Calculated properties

[a mean-field microkinetic model on optB88-vdW//rev-vdW-DF2 (worse than guessing on published processes)] thermal ALD of NiSi on Ni/Si-terminated NiSi(010) (axes b < a < c) from Ni(CH2CHCH2)2, then SiH2Cl2, doses: 10 Pa for 2 s then 100 Pa for 10 s, with 5 s purges (remark: this model missed its lab check; growth from the precursor alone may be false; the precursor already loosens a ligand as it lands; the model has no sink for the precursor's carbon, so any that stays limits growth; saturation is unsure, as dense layers rebuild the surface; self-limited growth, with solid C favoured; not yet steady): net growth per cycle (GPC) of Ni at 100 °C = 0.44 atoms/nm², net growth per cycle (GPC) of Si at 100 °C = 0.32 atoms/nm²
[a mean-field microkinetic model on r²SCAN+rVV10//rev-vdW-DF2 (worse than guessing on published processes)] thermal ALD of Ni on Ni(111) from Ni(tmeda)Cl2, then N2H4, doses: 10 Pa for 2 s then 100 Pa for 10 s, with 5 s purges, tmeda: tetramethylethylenediamine (remark: this model missed its lab check; the model has no sink for the precursor's carbon, so any that stays limits growth; the precursor may be bound too weakly, as this method favours another spin; saturation is unsure, as dense layers rebuild the surface; no growth of Ni, with solid Ni3N (which is unstable to its elements at 300 °C, and so stands for an impure film) favoured; that may be false, as this functional puts deposition too far uphill): net growth per cycle (GPC) of Ni at 200 °C = 0.00 atoms/nm²
[a mean-field microkinetic model on r²SCAN+rVV10//rev-vdW-DF2 (worse than guessing on published processes)] thermal ALD of Ni2Si on Ni-terminated δ-Ni2Si(100) (axes b < a < c) from Ni(EtCp)2, then SiH2I2, doses: 10 Pa for 2 s then 100 Pa for 10 s, with 5 s purges (remark: this model missed its lab check; growth from the precursor alone may be false; the model has no sink for the precursor's carbon, so any that stays limits growth; some by-products' volatility is assumed; saturation is unsure, as dense layers rebuild the surface; no growth of Ni2Si, with solid SiC favoured; that may be false, as this functional puts deposition too far uphill): net growth per cycle (GPC) of Ni at 100 °C = 0.00 atoms/nm², net growth per cycle (GPC) of Si at 100 °C = 0.00 atoms/nm²